First-principles data

TASK run on near-interface V_As at the cation-terminated In0.5Ga0.5As(001)/Al2O3 interface, distance into In0.5Ga0.5As from interface 1: 4.9 Å (upper cation-terminated (001) face of In0.5Ga0.5As, Al2O3 overlayer) (remark: one site in one model; includes a wider rearrangement of the stack; the same calculation in HSE06 missed its lab check) finished: transition level above valence band of In0.5Ga0.5As (+1/-1) = 0.57 eV
LDA on r²SCAN+rVV10 geometries run on zero-bias MIM junction of FE Hf0.5Zr0.5O2(001) (Pca2_1) with Rh(110) on both sides, 8 cation layers thick, ordered alloy, fcc Rh strained to match the film, abrupt interfaces, single domain, polarization relative to cubic fluorite (remark: the same calculation in HSE06 missed its lab check) finished: hole barrier (interface that the polarization points toward) = 1.67 eV
PBEsol on rescaled r²SCAN geometries run on intermetallic TiAl (P4/mmm), freestanding nanowire (growth direction [100], diameter 1.28 nm), indices of the four-atom cell, 32 atoms per repeat, Al16Ti16 finished: largest atomic magnetic moment = 0.98 μB, lowest atomic magnetic moment (negative if opposed to the largest) = -0.75 μB, net sum of the atomic magnetic moments (per 32-atom cell) = 0.24 μB
DFT-LDA run on polar orthorhombic (Pca21) ZrO2 with Nd on 6.25% of the cation sites and compensating vacancies on 1.56% of the O sites, clamped to the polar phase's (111) plane at +2% biaxial strain, in its own lowest orientation, one quasi-random Zr30Nd2O63 cell (remark: not checked against measurements) finished: energy relative to the polar Pca21 film = 0.0 meV per formula unit
optB86b-vdW run on a bilayer of WSSe (S-W-Se from the bottom) on WSSe (Se-W-S from the bottom) sliding from AbA BcB to AbA CaC stacking, at +2% biaxial strain, sites lettered from the bottom, anions in capitals (remark: the same calculation in r2SCAN+rVV10 missed its lab check; sensitive to the choice of valence shells) finished: width of a shear domain wall (Frenkel-Kontorova model) = 3.85 nm
BEEF-vdW on rescaled rev-vdW-DF2 geometries run on one tin atom incorporated on the silicon sublattice of TiSi at 0.7 Å below the Si/Ti-terminated (210) face, in the b < c < a setting (remark: the same calculation in rev-vdW-DF2 missed its lab check on pure metals) finished: substitution energy (Sn taken from solid α-Sn, Si returned to solid Si) = 1.05 eV, segregation energy (from the like site 5.0 Å deep, negative if this site is favored) = -1.10 eV
r²SCAN on HSE06 geometries run on wurtzite AlN, Al-site Tc (Tc_Al), charge -1, spin 5/2, about C3v symmetry, nucleus: N with 3 Al at 1.84 to 1.85 Å and 1 Tc at 2.14 Å, 2.14 Å from the atom with the most spin finished: quadrupole coupling eQVzz/h of ¹⁴N = 0.38 MHz, net spin on the atom (in its Voronoi cell) = 0.179 electrons
RPBE + transition-state theory with a kT/h prefactor run on a Si dangling bond (backed by two O and one Si) near the interface of SiO2 on Si(110), 1.4 Å into the amorphous SiO2 from interface 1, total charge 0, reaction: Si-H + NH3 → Si-NH2 + H2 (remark: one path at one site in one model; an end point may not be fully relaxed; more than one step, with one saddle converged; not checked against measurements) finished: log10 of the zero-point-corrected reverse rate per second (at 125 °C) = -13.8, log10 of the zero-point-corrected reverse rate per second (at 400 °C) = -2.7